## Ba2GeTe2S2 in P2_1/m
r2SCAN+rVV10 results
5p orbital population per Ba atom (occupied states): 6.0
occupied Ba 5p band centre relative to the VBM: -12.84 eV
4s orbital population per Ge atom (occupied states): 1.3
occupied Ge 4s band centre relative to the VBM: -9.74 eV
4p orbital population per Ge atom (occupied states): 2.4
5s orbital population per Te atom (occupied states): 1.8

## Sc2Rh5GeB2 in P4/mbm
r2SCAN meta-GGA results
reflectance at a wavelength of 450 nm: 45 %
reflectance at a wavelength of 550 nm: 50 %
reflectance at a wavelength of 633 nm: 48 %
reflectance at a wavelength of 650 nm: 48 %

## K2Pu2VS6 in C2/m
r2SCAN+rVV10 results
magnetic moment per atom: 1.0 μB per atom

## magnesium cobalt silicide MgCo3Si7 in R-3c
r2SCAN meta-GGA results
3d orbital population per Co atom (occupied states): 8.1
centroid of the occupied Co 3d PDOS (E_F = 0): -2.09 eV
3p orbital population per Si atom (occupied states): 2.8
centroid of the occupied Si 3p PDOS (E_F = 0): -4.71 eV

## AgB2O4 in I-42d
HSE06 hybrid DFT results
calculated min. direct gap: 2.02 eV

## potassium vanadium molybdenum fluoride KVMoF6 in P312
r2SCAN+U results
electron effective mass in the ab plane: 0.74 m_e
m_e* along c: 0.78 m_e

## ZrKS2F in P2_1/m
r2SCAN meta-GGA results
2p orbital population per F atom (occupied states): 5.6
occupied F 2p band centre relative to the VBM: -4.62 eV

## Bi2NaSb3O11 in Pn-3
r2SCAN meta-GGA results
calculated min. direct gap (incl. SOC): 3.31 eV